Calculated properties

1. C₃Nb₄ in C2/m: HSE DOS within ~0.2 eV of E_F 0.311 states/eV per atom